DFT results

formula  space group  expt.  functional  remark  energy of formation [eV per atom]
TaNbN2  P321  -  MACE-MPA-0 (machine-learned potential)  -  -1.00
ScB₂N₃  P6₃/mmc, no. 194  -  rev-vdW-DF2  -  0.24
zinc germanium nitride (ZnGeN₂)  R3̄m, no. 166  -  PET-OMat-S (machine-learned potential)  -  0.18
ZrReS2Se2  P-6m2  -  MS2  doubtful: it includes the strain energy of another functional's geometry  -0.66
Ba₂SrTi₃O₉ (barium strontium titanium oxide)  Pm, no. 6  -  PBEsol  -  -3.24
LiBaScTeO6  F-43m  -  PBE  doubtful  -1.92
ordered Ba₀.₅Sr₀.₅Al₄  Cmmm, no. 65  -  SevenNet-0 (machine-learned potential)  -  -0.25
HfNbSi₂ (hafnium niobium silicide)  Immm, no. 71  -  PET-OMat-S (machine-learned potential)  -  -0.41
GeSiCSn  P3m1  -  r2SCAN  doubtful: it includes the strain energy of another functional's geometry  0.30
α-Ga2O3  R-3c  Ga2O3 (C2/m): formation enthalpy = -1089 kJ/mol (298.15 K)  PBEsol  -  -1.93
YScAlN₃ (yttrium scandium aluminum nitride)  Pmmm, no. 47  -  PBE  -  -1.40
BaSi₆ (barium silicide)  Cmcm, no. 63  -  PET-OMat-S (machine-learned potential)  -  -0.08